Tm₄RuCd₃ in P4/mmm, No. 123 by r2SCAN (remark: 4f moments left out) -> magnetic moment 0.00 μB per atom
HfCoGa₅ in P4/mmm, No. 123 by r2SCAN -> magnetic moment 0.00 μB per atom
(421̄)-oriented monoclinic Gd₂MoO₆ surface by r²SCAN+U -> energy of adsorption of H₂O at a metal or metalloid ion site -1.41 eV, energy of adsorption of CO at a metal or metalloid ion site -0.47 eV, adsorption energy difference (CO minus H₂O) at a metal or metalloid cation site 0.94 eV
SrAl₂Sb₂O₇ in R32, No. 155 by r2SCAN -> density 4.26 g cm⁻³, formation energy with respect to competing phases 25 meV atom⁻¹, E_coh 5.36 eV atom⁻¹
LaP₇ in P2₁/c, No. 14, C(P) by the study of a defect (r²SCAN, against HSE06's band edges) -> E_f(defect) at EF = (EV + EC)/2 for the most favorable chemical potentials 1.69 eV
(001)-oriented KV₃O₇ surface in Pmmn, No. 59 by r2SCAN -> ionization energy 3.61 eV
diamond-cubic Ge in Fd-3m by r2SCAN -> bulk modulus B 71 GPa; vs lab value: bulk modulus = 76 GPa (diamond)
CuTa₂Te₄ in P2₁/m, No. 11 by PBEsol -> cell volume per atom 23.4 A^3/atom
Cd2Si2Sb3P in C2 by HSE06 -> calculated minimum direct band gap 1.05 eV, calculated band gap including spin-orbit coupling 0.95 eV
MnP₄ in Cc, No. 9 by r2SCAN -> bulk modulus B 144 GPa
Bi3PdGe6O18 in P1 by HSE06 -> calculated VBM–CBM gap 2.24 eV
C49 HfSi₂ in Cmcm, No. 63, Fᵢ by r2SCAN -> binding energy of an extra fluorine atom to the host lattice 0.62 eV, volume change on inserting one F atom 15.8 Å3, M_tot(host cell + one F atom) − M_tot(host cell) 0.00 μB